DFT results

PBE predicts that VF₂Cl (P4/mmm, No. 123) (+1% biaxial strain in the (110) plane) has a strain perpendicular to the (110) plane of -0.899 %.
PBE predicts that KNaTa₂O₆ (P4/mmm, No. 123) (-1.2% biaxial strain in the (110) plane) has a strain perpendicular to the (110) plane of 0.834 %.